Q: What does r²SCAN+rVV10 give for tetragonal (P42/nmc) Hf0.5Zr0.5O2 with Gd on 6.25% of the cation sites and compensating vacancies on 1.56% of the O sites (clamped to the polar phase's (111) plane at -2% biaxial strain, in its own lowest orientation, one quasi-random Hf15Zr15Gd2O63 cell) (remark: the tetragonal cell is distorted, and is tetragonal only on average)?
A: The average Z*_Born(Gd) is 4.02 e, the average Z*_Born(Hf) is 5.19 e, the average Z*_Born(Zr) is 5.34 e and the average Z*_Born(O) is -2.63 e.